DFT results

* W(110) (clean surface), reaction HfCl4 → HfCl3* + Cl* at a full inhibitor layer of benzotriazole (bound by benzotriazole → C6H5N3*; 2.0 per nm²), 1.48 nm² cell: r²SCAN+rVV10 atoms-in-molecules (AIM) charge of the reacting W atom at the transition state 0.33 e, atoms-in-molecules (AIM) charge of the reacting Hf atom at the transition state 2.45 e, atoms-in-molecules (AIM) charge of the reacting Cl atom at the transition state -0.69 e